Computed values

anti-Ruddlesden–Popper Ba₄As₂O in I4/mmm, +2.4% biaxial strain in the (100) plane / PBEsol / hole eff. mass (directional harmonic avg.): 0.263 m_e / strain energy Es: 10.56 meV/atom / mean in-plane normal stress in the tension-positive convention: 2.099 GPa
Li₇NaO₄ in Cm, +1% biaxial strain in the (010) plane / WC (remark: doubtful) / hole eff. mass (directional harmonic avg.): 2.164 m_e
calcite CaCO3 in R-3c, +1.6% biaxial strain in the (0001) plane / PBEsol / hole eff. mass (directional harmonic avg.): 2.541 m_e / strain energy Es: 2.451 meV/atom / mean in-plane normal stress in the tension-positive convention: 2.166 GPa
BaSrTi₂O₆ (BST 50/50) in Fm3̄m, +2.4% biaxial strain in the (001) plane / r2SCAN (remark: doubtful) / hole eff. mass (directional harmonic avg.): 1.200 m_e
orthorhombic calcium dibromide, -1% uniaxial strain along [010] / GLLB-SC / hole eff. mass (directional harmonic avg.): 1.031 m_e
Ga₂PAs in Pmn2₁, -2% biaxial strain in the (001) plane / PBEsol+D3 / hole eff. mass (directional harmonic avg.): 0.160 m_e
Al₂ScYN₄ in Pmm2 / PBE / hole eff. mass (directional harmonic avg.): 0.420 m_e
Pb₅Zn₃O₈ in Imm2 / PBEsol (remark: doubtful) / hole eff. mass (directional harmonic avg.): 1.183 m_e
Ga₃InSe₂S₂ in P3m1 / PBE+D4 / hole eff. mass (directional harmonic avg.): 0.272 m_e
Hf₂LaRbS₆ in P4/mmm / PBE / hole eff. mass (directional harmonic avg.): 0.694 m_e
NbTaK₂O₆ in R3̄m / PBE (remark: doubtful) / hole eff. mass (directional harmonic avg.): 1.409 m_e
CdSnO₃ (cadmium metastannate) in C2/m, +1.6% biaxial strain in the (100) plane / PBEsol / hole eff. mass (directional harmonic avg.): 2.843 m_e / strain energy Es: 2.724 meV/atom / mean in-plane normal stress in the tension-positive convention: 2.158 GPa
TiSi₂O₆ in C222 / PBE / hole eff. mass (directional harmonic avg.): 2.063 m_e
h-BN in P63/mmc, +0.8% uniaxial strain along [11-20] / SCAN (remark: doubtful) / hole eff. mass (directional harmonic avg.): 0.974 m_e
cubic calcium hafnium oxide / PBEsol (remark: doubtful) / hole eff. mass (directional harmonic avg.): 1.232 m_e
Ti₂Si₃C₅ in P3m1 / r2SCAN (remark: doubtful) / hole eff. mass (directional harmonic avg.): 0.899 m_e
PbZrBa₂O₆ in P4/mmm / PBE (remark: doubtful) / hole eff. mass (directional harmonic avg.): 1.206 m_e
TiHfSr₂O₆ in Amm2, +3% biaxial strain in the (001) plane / LDA (remark: doubtful) / hole eff. mass (directional harmonic avg.): 1.504 m_e
Y₂O₃ (yttrium(III) oxide) in R3̄c / RPBE (remark: doubtful) / hole eff. mass (directional harmonic avg.): 2.219 m_e
GaInCdSe₄ in I4̄, -3% biaxial strain in the (110) plane / PBE / hole eff. mass (directional harmonic avg.): 0.252 m_e / strain energy Es: 11.16 meV/atom / mean in-plane normal stress in the tension-positive convention: -2.092 GPa
HfZr3O8 in P-4m2, +2.4% uniaxial strain along [110], other dimensions held / r2SCAN (remark: doubtful) / hole eff. mass (directional harmonic avg.): 1.441 m_e
Li₂Na₂OSe in R3m, on the lattice of Na2Li2OTe / PBEsol (remark: doubtful) / hole eff. mass (directional harmonic avg.): 0.691 m_e
TiSiC₂ in P6₃mc, -1% biaxial strain in the (0001) plane / PBE / hole eff. mass (directional harmonic avg.): 0.504 m_e / strain energy Es: 2.645 meV/atom / mean in-plane normal stress in the tension-positive convention: -3.434 GPa
Sn₂S₃Se in P3m1 / rev-vdW-DF2 / hole eff. mass (directional harmonic avg.): 0.544 m_e
LiHgAs3O6 in R3 / LDA / hole eff. mass (directional harmonic avg.): 1.495 m_e
Zn₄MgO₅ in Imm2, +2.4% uniaxial strain along [010], other dimensions held / PBEsol (remark: doubtful) / hole eff. mass (directional harmonic avg.): 0.560 m_e
In3AlP2As2 in Cm, +1% biaxial strain in the (001) plane / vdW-DF-C09 / hole eff. mass (directional harmonic avg.): 0.126 m_e
Ga4P3As in Cm / r²SCAN+D3(BJ) / hole eff. mass (directional harmonic avg.): 0.207 m_e / Voigt–Reuss–Hill shear modulus: 55.95 GPa / Hill Young's modulus EH: 138.1 GPa / Hill-averaged Poisson ratio: 0.234 / Vickers hardness HV from an empirical formula: 8.449 GPa
W3MoS8 in P-6m2 / GFN1-xTB (tight binding) / hole eff. mass (directional harmonic avg.): 0.703 m_e
AgCuCl₂ in P4̄m2 / AM05 / hole eff. mass (directional harmonic avg.): 0.686 m_e
InB₂P₃ in R3 / PBE / hole eff. mass (directional harmonic avg.): 0.342 m_e
Zr₂PbSrO₆ in I4̄2m, +1.5% biaxial strain in the (001) plane / PBE / hole eff. mass (directional harmonic avg.): 1.675 m_e